DFT results

Q: What does PBEsol give for Li$_2$Ba$_2$SbBi (P$\bar{6}$m2)?
A: The volume per atom is 31 Å3/atom.

Task: estimate the SevenNet-l3i5 (machine-learned potential) result for Ru$_4$Au$_5$ (I4/mmm).
Answer: incompressibility 161 GPa

Q: What does TPSS give for YAuSnS$_3$ (Cmcm)?
A: The theoretical energy gap is 0.9 eV.

Q: What does MACE-MPA-0+D3(BJ) (machine-learned potential) give for NaIrS2 (P-3m1)?
A: The second-order elastic constant C$_{44}$ is 16.74 GPa, the Poisson's ratio from the Hill-averaged bulk and shear moduli is 0.280, the longitudinal sound speed in the polycrystalline material is 3.946 km/s, the isotropic aggregate V$_S$ is 2.182 km/s and the Debye temperature Θ$_D$ from the average sound velocity is 278.4 K.

Task: estimate the PBEsol result for Ta$_{11}$W (Cmmm) (+1.5% biaxial strain in the (001) plane).
Answer: average DOS within approximately ±0.4 eV of the Fermi level 1.222 states/eV per atom, strain energy E$_s$ 6.752 meV per atom and mean biaxial stress (tension positive) 3.847 GPa

Task: estimate the r²SCAN+rVV10 result for RhCu$_2$ (Cmcm) (on the lattice of NiCu2).
Answer: theoretical energy gap 0.0 eV

Task: estimate the TM result for BaIrSiO$_6$ (P312).
Answer: formation energy -1.9 eV per atom

Task: estimate the SevenNet-l3i5 (machine-learned potential) result for Ca3Ta2O3S4 (P63).
Answer: volume per atom 19 Å3/atom

Q: What does SOGGA give for BaAg2SiSe2Te2 (Fmm2) (+1% uniaxial strain along [001])?
A: The strain energy E$_s$ is 0.178 meV per atom and the uniaxial stress (tension positive) is 0.240 GPa.

Q: What does PBEsol+DMFT give for Mn$_2$NiGaN (P4/mmm)?
A: The largest persistent d-electron local moment in the paramagnet is 1.900 Bohr magnetons and the maximum short-time (τ = 0) d-shell moment is 2.606 Bohr magnetons.

Q: What does rVV10 give for NpP (Pm$\bar{3}$m) (remark: without LO-TO splitting)?
A: The highest optical phonon frequency at Γ is 178 cm^-1.

Task: estimate the r²SCAN+rVV10 result for VMoPt$_{14}$ (Imm2) (remark: doubtful: it includes the strain energy of another functional's geometry).
Answer: formation energy -0.1 eV per atom

Task: estimate the r²SCAN+D3(BJ) result for Rn (Im$\bar{3}$m) (at 6 GPa).
Answer: volume per atom 43 Å3/atom

Q: What does PBEsol give for BaSn$_2$Te$_3$ (P$\bar{3}$m1)?
A: The volume per atom is 35 Å3/atom.

Q: What does r²SCAN give for Cd2Pb3S3Se2 (R-3m)?
A: The volume per atom is 25 Å3/atom.

Q: What does PET-OMat-S (machine-learned potential) give for ordered Ba$_{0.5}$Sr$_{0.5}$Cl$_2$ (P4/mmm) (+0.8% biaxial strain in the (110) plane)?
A: The strain energy E$_s$ is 0.807 meV per atom and the mean biaxial stress (tension positive) is 0.506 GPa.